First-principles data

formula  space group  system  method  remark  mobility of holes in the c direction at room temperature [cm²/(V s)]
rhombohedral ScInCO  No. 166  -  PBEsol on HSE06 bands + spin-orbit coupling  doubtful  0.845
trigonal AlSiCN  No. 156  -  PBEsol on HSE06 bands + spin-orbit coupling  doubtful  22.42
tetragonal GaAl2BN4  No. 82  at 9 GPa  PBEsol on HSE06 bands + spin-orbit coupling  doubtful  80.59
CuPt-type In0.5Al0.5P  -  -  PBEsol on HSE06 bands + spin-orbit coupling  doubtful  60.35